First-principles data

r²SCAN gives the (110) surface of Heusler ScPd2Sn (Fm-3m) a work function Φ of 4.01 eV.
r2SCAN+rVV10 gives the (11$\bar{2}$0) face of CaK$_4$Br$_6$ (R$\bar{3}$c) an ionization potential of 6.25 eV.
r2SCAN+rVV10 predicts that MnCu8 (I4/mmm) has a volume per atom of 11.7 Å3/atom.
r²SCAN predicts that Cu3Ga2(SeO3)6 (P21/c) has a bulk modulus B of 61 GPa.